In$_{2}$N$_{4}$ScY [Imma, no. 74], Imma ordering, 62% unlike pairs by MACE-MPA-0 (machine-learned potential) → shear modulus (VRH average) 99.57 GPa, isotropic Young's modulus in the Voigt–Reuss–Hill (VRH) scheme 247.2 GPa, maximum zone-centre phonon frequency ω$_{max}$ of the modelled cell 549.8 cm^-1, energy difference ΔE with respect to the Cmmm ordered configuration 7.414 meV/atom, ν$_{H}$ 0.241, aggregate compressional wave velocity V$_{P}$ 6.615 km/s
HfS$_{2}$Se$_{2}$W [P3m1, no. 156] by rev-vdW-DF2 → electronic DOS in a window of about ±0.2 eV centered on the Fermi energy 0.163 states/eV per atom
HfSe$_{3}$SnTe [Cm, no. 8], (100) biaxial strain, ε = +1% by PBE+D3(BJ) → unit-cell parameter a 14.10 Å, lattice parameter b 3.779 Å, cell parameter along the c axis 6.965 Å, crystallographic density D$_{x}$ 6.770 g cm⁻³, mean nearest-neighbour distance 2.727 Å, distance from hafnium to the closest atom in its first coordination shell 2.659 Å
Bi$_{3}$SbSe$_{6}$, freestanding sheet, uniaxially strained in-plane by +2%, normal to a shortest lattice vector, remaining dimensions unchanged by PBE0@PBE (remark: doubtful) → ionization potential (IP) 6.4 eV